At the DFT-LDA level, Ni₃Co (100) (space group Imm2) (6.1 Å slab) shows a magnetization M of 0.97 Bohr magnetons per atom.

At the r2SCAN meta-GGA level, Ni₃PdCo₃ (space group I4mm) shows a magnetization M of 1.15 Bohr magnetons per atom.

At the r²SCAN+rVV10 level, the (010) surface of Y2CrMnO6 (space group P21/c) (8.5 Å film) (remark: not the ground state) shows a magnetization M of 0.70 Bohr magnetons per atom.

According to rVV10, SnVSe₄ (space group P-1) (remark: doubtful: it relaxed to a cell whose proportions differ from the given one's by over 8%) has a magnetization M of 0.13 Bohr magnetons per atom.

At the HSE06 hybrid DFT level, Cu₅Ni₄ (space group I4/mmm) (remark: doubtful: the cells may be in different spin or electronic states, so their differences needn't come from the stated change) shows a magnetization M of 0.29 Bohr magnetons per atom.

At the BEEF-vdW level, Ni₇Co₄Fe (001) (space group P-1) (18.0 Å slab) shows a magnetization M of 1.17 Bohr magnetons per atom.

At the r2SCAN meta-GGA level, OsBaF₆ (space group R-3m) shows a magnetization M of 0.25 Bohr magnetons per atom.

At the PBEsol+SOC level, HgMnCa₄O₆ (space group C2/m) shows a magnetization M of 0.42 Bohr magnetons per atom.

According to r2SCAN meta-GGA, MoTiV₂O₈ (010) (space group Cmm2) (9.9 Å slab) has a magnetization M of 0.28 Bohr magnetons per atom.

According to r2SCAN meta-GGA, CuAg₃Co₃ (11-20) (space group R3m) (5.3 Å slab) has a magnetization M of 0.85 Bohr magnetons per atom.

At the DFT (PBEsol) level, the (11-20) surface of RuRh3Co2 (space group P3m1) (7.9 Å film) shows a magnetization M of 0.62 Bohr magnetons per atom.

According to DFT (PBEsol), Fe₂YBSi (100) (space group I4mm) (3.7 Å slab) has a magnetization M of 0.69 Bohr magnetons per atom.